Computed values

We ran r2SCAN+rVV10 on AlN(10-10) [P63mc]/GaN(10-10) [P63mc] and found that its work per unit area to separate the interface into two free surfaces is 4.43 J/m^2, its shortest interatomic distance across the interface is 1.88 Å and its interface dipole is -0.44 eV.
We ran r2SCAN+rVV10 with HSE06 band edges on Ge2ON2(110) [Cmc21]/Cu3VSe4(110) [P-43m] and found that its valence band offset (Ge2ON2 relative to Cu3VSe4) is -1.70 eV and its conduction band offset (Ge2ON2 relative to Cu3VSe4) is 1.07 eV.
When Al(110) [Fm-3m] on a Ca3SnO(110) [Pm-3m] substrate is calculated with r2SCAN+rVV10 with HSE06 band edges (remark: this method failed a lab check: a barrier's change between two metals on one substrate), the Schottky barrier Φ_n is 0.58 eV and the Schottky barrier Φ_p is -0.34 eV.
We ran HSE06 hybrid DFT on interstitial Li at the Si0.75Ge0.25/Si(110) interface (1.19×10¹⁴ cm⁻²) (remark: the alloy is an ordered stand-in) and found that its E(interstitial in Si interior) − E(main interface site) is 0.06 eV, its energy of an interstitial at the interface relative to the main interface site is 0.00 eV and its energy of an interstitial in Si0.75Ge0.25 away from the interface, relative to the main interface site is -0.01 eV.
When Fe(110) [Im-3m]/W(110) [Pm-3n] is calculated with r2SCAN+rVV10, the work per unit area to separate the interface into two free surfaces is 4.94 J/m^2, the shortest interatomic distance across the interface is 2.38 Å and the CPD is 0.14 eV.
When PbSe(100) [Fm-3m]/CaSO4(010) [Cmcm] is calculated with r2SCAN+rVV10 with HSE06 band edges, the valence band offset (PbSe relative to CaSO4) is 3.98 eV.
We ran r2SCAN+rVV10 with HSE06 band edges on GeTe(100) [Fm-3m]/MgGeP2(001) [I-42d] and found that its valence band offset (GeTe relative to MgGeP2) is 0.55 eV and its conduction band offset (GeTe relative to MgGeP2) is -1.25 eV.
When LaTaO4(001) [P21/c]/OsAs2(010) [Pnnm] is calculated with r2SCAN+rVV10, the work per unit area to separate the interface into two free surfaces is 0.56 J/m^2, the shortest interatomic distance across the interface is 1.79 Å and the interface dipole is -1.81 eV.